Computed values

ordered HgSe0.5Te0.5 [R3m] by Stillinger-Weber (force field) → C44 14.58 GPa, polycrystalline Poisson's ratio ν (Hill average) 0.345, polycrystalline longitudinal elastic wave velocity vl 2.877 km s⁻¹, aggregate shear-wave velocity VS 1.400 km s⁻¹, Debye temperature from elastic constants 149.3 K
Co7Mn [P-6m2] by MACE-MPA-0 (machine-learned potential) → C44 70.01 GPa, polycrystalline Poisson's ratio ν (Hill average) 0.276, polycrystalline longitudinal elastic wave velocity vl 5.507 km s⁻¹, aggregate shear-wave velocity VS 3.062 km s⁻¹, Debye temperature from elastic constants 456.8 K
CsHF2 (cesium bifluoride) [P63/mmc] by SevenNet-0 (machine-learned potential) → C44 0.32 GPa, polycrystalline Poisson's ratio ν (Hill average) 0.438
RhSc [P4/mmm] by r²SCAN → C44 57.59 GPa, polycrystalline Poisson's ratio ν (Hill average) 0.320, polycrystalline longitudinal elastic wave velocity vl 5.592 km s⁻¹, aggregate shear-wave velocity VS 2.878 km s⁻¹, Debye temperature from elastic constants 376.6 K [measured: RhSc (CsCl type, Pm-3m): Debye temperature = 409 K (calorimetric, extrapolated to 0 K)]